compound, case, functional, remark, newly formed Ge–Ge bond length in the product [Å], newly formed Cl-Si bond length in the product [Å]
"Si0.5Ge0.5(100)-(2×1), with one H on each dimer atom", "reaction GeCl4 → GeCl3* + Cl* (opening one of the surface's Si-Ge bonds), 1.22 nm² cell", r2SCAN+rVV10, one random arrangement of the alloy; other bonds change too, 2.42, 2.18